Simulation summary

Hg4BeSe5 (I-4), interstitial S | r2SCAN+rVV10 | interstitial sulfur binding energy -1.02 eV | relaxation volume of one S interstitial 18.2 Å3 | change in total cell magnetisation on addition of one sulfur atom 0.00 μB
Hf$_2$BBi (P6$_3$/mmc, no. 194), point defect S$_{i}$ | DFT (r2SCAN) | interstitial sulfur binding energy -1.06 eV | relaxation volume of one S interstitial 25.3 Å3 | change in total cell magnetisation on addition of one sulfur atom 0.00 μB
Al$_5$Ge (Cmmm, no. 65), point defect S$_{i}$ | DFT (r2SCAN) | interstitial sulfur binding energy -0.97 eV | relaxation volume of one S interstitial 34.6 Å3 | change in total cell magnetisation on addition of one sulfur atom 0.00 μB
Ti5VC6 (C2/m), interstitial S | DFT (r2SCAN) (remark: with one C atom pushed out of its site, with the framework broken) | interstitial sulfur binding energy -2.67 eV
CrB-type scandium monosilicide, point defect S$_{i}$ | DFT (r2SCAN) | interstitial sulfur binding energy -0.35 eV | relaxation volume of one S interstitial 18.6 Å3 | change in total cell magnetisation on addition of one sulfur atom 0.00 μB
V$_3$N$_2$ (R$\bar{3}$c, no. 167), point defect S$_{i}$ | DFT (r2SCAN) (remark: with one N atom pushed out of its site, with the framework broken) | interstitial sulfur binding energy -2.17 eV
Pd$_5$Ge$_2$ (C2/c, no. 15), point defect S$_{i}$ | DFT (r2SCAN) | interstitial sulfur binding energy -0.53 eV | relaxation volume of one S interstitial 19.9 Å3 | change in total cell magnetisation on addition of one sulfur atom 0.00 μB
Co2Si (Pnma), interstitial S | DFT (r2SCAN) | interstitial sulfur binding energy -3.44 eV | relaxation volume of one S interstitial 20.1 Å3 | change in total cell magnetisation on addition of one sulfur atom -0.08 μB